DFT results

Task: estimate the r2SCAN+rVV10 result for a surface Al atom (bonded to 5 O; 0.6 Å below the adsorbate-free surface's top heavy atom) beside reacted ZnMe2 (split into CH3Zn (on O) and CH3 (on Al)) on clean α-Al2O3(0001) (0.73 nm⁻² coverage) (remark: other products may be lower).
Answer: shortest Al–O bond length 1.72 Å and max. Al-O bond distance 2.21 Å

Q: What does r2SCAN ΔSCF give for an In atom (neighbours O at 2.03, 2.06, 2.11, 2.18 and 2.28 Å; nearest metal Ga at 3.30 Å; 2.76 Å from the defect) at interstitial H (charge +1; as a hydroxyl; nearest metals In at 2.7 Å, Ga at 2.7 Å, In at 2.7 Å, In at 2.8 Å and In at 2.9 Å) in amorphous In-Ga-Zn oxide (In:Ga:Zn = 4:1:1) (remark: not checked against measurements; a learned potential made the glass; without the cell's charged background, about 0.2 eV higher per unit of positive charge)?
A: The In 3d core-level shift (CLS) from the mean In binding energy in the pristine film is 0.48 eV.